HSE06+SOC gives MgHgSn2As4 (I-4) a Seebeck coefficient at zero doping and 300 K with 1/τ(E) ∝ DOS(E) of -654 uV/K, a Seebeck coefficient at zero doping and 600 K with 1/τ(E) ∝ DOS(E) of -304 uV/K and a Seebeck coefficient at zero doping and 900 K with 1/τ(E) ∝ DOS(E) of -192 uV/K.